Calculated properties

formula & space group & case & theory & κ$_{lat}$ (a axis) [W/(m K)] & b-direction phonon thermal conductivity k$_{ph}$ [W/(m K)] & lattice thermal conductivity along [001] [W/(m K)] \\
\hline
rhombohedral Ba$_2$La$_2$ZnW$_2$O$_{12}$ & R-3 & 300 K & DFT (r2SCAN) & 2.5 & 2.5 & 1.8 \\